Calculated properties

| compound | space group | theory | remark | result |
|---|---|---|---|---|
| AgBiCa₂S₄ | Fmm2, No. 42 | r2SCAN with HSE06 band edges | - | p-type Fermi-level pinning energy relative to the valence band maximum 0.55 eV |
| rhombohedral BaBiO₃ | - | r2SCAN with HSE06 band edges | - | p-type Fermi-level pinning energy relative to the valence band maximum 0.31 eV |
| O₃PdSe | P2₁/m, No. 11 | r2SCAN+rVV10 with HSE06 band edges | - | p-type Fermi-level pinning energy relative to the valence band maximum -0.29 eV; n-type doping limit below the CBM 0.54 eV |
| double perovskite Ba₂O₆ScTa | Fm3̄m, No. 225 | r2SCAN with HSE06 band edges | - | p-type Fermi-level pinning energy relative to the valence band maximum 1.00 eV; n-type doping limit below the CBM 0.04 eV |
| Cu₃NbS₂Se₂ | Cmm2, No. 35 | r2SCAN with HSE06 band edges | - | p-type Fermi-level pinning energy relative to the valence band maximum -0.35 eV; n-type doping limit below the CBM 0.48 eV |
| ScAlTeO6 | P-31c | r2SCAN with HSE06 band edges | only lower bounds | p-type Fermi-level pinning energy relative to the valence band maximum 1.55 eV; n-type doping limit below the CBM 1.39 eV |
| O₆SbSr₂Y | P2₁/c, No. 14 | r2SCAN with HSE06 band edges | - | p-type Fermi-level pinning energy relative to the valence band maximum 0.99 eV |
| ordered Mg₀.₂Cd₀.₈S | R3m, No. 160 | r2SCAN+rVV10 with HSE06 band edges | - | p-type Fermi-level pinning energy relative to the valence band maximum 0.02 eV; n-type doping limit below the CBM -0.67 eV |